Simulation summary

Calculations on the (101) surface of Fe2Ge (I4/mmm) (11.3 Å film) with r2SCAN+rVV10 yield a WF of 3.89 eV.
With PBEsol, we obtain for Zr8Ga4B3C (R-3m) a K0 of 110 GPa.
Calculations on L12 TiRh3 with r2SCAN+SOC yield a near-Fermi-level density of states (DOS, window half-width ≈ 0.2 eV) of 0.866 states/eV per atom and a ⟨vF⟩ of 4.187 10⁵ m/s.
With r²SCAN, we obtain for Hf substituting for In (site 1 of 4) in In2GaAs2Sb (Pm) (12.5% Hf) a unit cell dimension a of 7.527 angstrom, a b-axis length of 4.335 angstrom, a c lattice constant of 10.59 angstrom, an average of the 4 shortest interatomic distances from the doping site of 2.649 angstrom and a ΔV/V (per-atom volumes) of 0.740 %.
With OFR2, we obtain for a neutral silicon antisite on the molybdenum site (SiMo) (6-fold site) in Mo10Si5P (C2) (pure-element reservoirs, 32-atom supercell) (remark: doubtful: it includes the strain energy of another functional's geometry) an E_form of 0.77 eV.
Calculations on RbK2I3 (P-3m1) with HSE03 yield a theoretical electronic band gap of 4.63 eV.
Calculations on the (10-10) surface of CaSn2Te3 (P-3m1) (7.7 Å film) with r²SCAN yield a theoretical electronic band gap of 0.71 eV.
Calculations on the (11-20) surface of Al4N2PAs (P3m1) (5.3 Å film) with r²SCAN yield an average distance from each atom to its closest neighbor of 2.023 angstrom, a film thickness t from the outermost nuclear positions of 4.643 angstrom and a shortest interatomic distance d_min of 1.786 angstrom.
With r²SCAN, we obtain for a (0001)-oriented RhAl3 surface (P63/mmc) (7.7 Å thick layer) a WF of 3.68 eV.
With r²SCAN, we obtain for a neutral vacancy on the boron sublattice (VB) in YbPt2B (P6222) (supercell size: 36 atoms) an avg. 1NN radial relaxation around the defect (+ outward, − inward) of -0.118 angstrom and a greatest distance moved by any host atom of 0.137 angstrom.
With HISS, we obtain for a (10-10)-oriented Ba2MgSn6 surface (P-3m1) (12.0 Å thick layer) a theoretical electronic band gap of 0.00 eV.
Calculations on a (11-20)-oriented La2AsSb surface (P63/mmc) (6.6 Å thick layer) with WC yield an electron affinity (EA) of 3.16 eV.
Calculations on a (10-10)-oriented YNi4Ga2Al surface (R-3m) (5.8 Å thick layer) with PBEsol yield a WF of 4.14 eV.
With HSE06, we obtain for a neutral vacancy on the scandium sublattice (VSc) in strontium scandate (SrSc2O4) (Cmcm) (supercell size: 42 atoms) a theoretical largest spacing between adjacent energy levels near the Fermi level of 2.214 eV, a theoretical electronic gap between occupied and empty levels of 0.029 eV, a net μ_spin per cell of 3 μB and a highest spin moment of any atom of 0.724 μB.
With HSE06, we obtain for N substituting for O (5-fold site) in Ba3NiGe2O8 (P-3m1) (1 in 16) (remark: doubtful) a theoretical largest spacing between adjacent energy levels near the Fermi level of 1.657 eV.
With HSE06, we obtain for a (100)-oriented Cs2SnHg2Te4 surface (C2/m) (8.1 Å thick layer) an electron affinity (EA) of 3.08 eV.